Simulation summary

Compound & Case & Theory & Shortest bond length C-O [Å] & Longest bond length C-O [Å] & Bond length C-C [Å] & Height above the adsorbate-free surface's top heavy atom [Å] \\
\hline
bare (111)-oriented iridium surface & C atom (bonded to 2 O and C) of intact adsorbed EtCOOH, surface concentration Γ = 0.98 nm⁻² & r²SCAN+rVV10 & 1.24 & 1.30 & 1.50 & 3.1 \\